RaNiCm2O5 [Immm] / r2SCAN+U / distance to the next valence band of its spin 0.02 eV
Na6CoCl8 [R-3m, No. 166] / r2SCAN+U / distance to the next valence band of its spin 0.03 eV
GeVO(PO4) [P-1, No. 2] / r2SCAN+U / distance to the next valence band of its spin 0.15 eV
ScPaS3 [Cmcm, No. 63] / r²SCAN / distance to the next valence band of its spin 0.15 eV